We ran r²SCAN+DMFT at 600 K with a fixed double counting, paramagnetic, with an assumed rate for phonons on Fe<sub>7</sub>Co<sub>4</sub>Ga [P-1, #2] and found that its DMFT resistivity at 600 K is 91 micro-ohm cm and its DMFT thermopower in the paramagnetic state at 600 K is -3 uV/K.

We ran r2SCAN on the (111) Ca<sub>2</sub>LaAgF<sub>8</sub> surface [I4/mmm, #139] and found that its γ<sub>surf</sub> is 0.56 J/m^2.

When Ca2Pt2Zn [Immm] is calculated with r²SCAN+rVV10, the rigidity modulus is 39 GPa and the E-modulus is 102 GPa.

We ran DD-r²SCANH with spin-orbit coupling on Ca<sub>2</sub>Ge<sub>3</sub>O<sub>8</sub> [C2/m, #12] and found that its offset of the lowest direct gap above the band gap computed with DD-r²SCANH is 0.32 eV.